Simulation summary

Formula	Space group	Case	Functional	Remark	Result
YSnGe	Cmcm	(041) surface	r²SCAN	-	work function φ 4.30 eV
half-Heusler MgCuBi	-	(110) slab	r²SCAN	-	surface formation energy 0.69 J m-2
LuRu2	Fd-3m	-	r²SCAN	the magnetic order is undecided	magnetic moment 0.12 μB per atom
Sr3Sn4Se7	C2	-	HSE06	-	computed bandgap 1.15 eV
HfO2: monoclinic HfO2 with 1 O and 4 H added, in charge state +2, structure 4fa5c3	-	-	PBEsol	-	energy relative to the initial configuration 0.50 eV
DyCoGa5	P4/mmm, no. 123	-	r²SCAN	-	formation enthalpy -0.46 eV per atom
Cs2CF6	P-4, no. 81	-	HSE06	-	computed bandgap 6.16 eV
LaGeI	R-3m, no. 166	-	vdW-DF-cx	-	computed bandgap 0.00 eV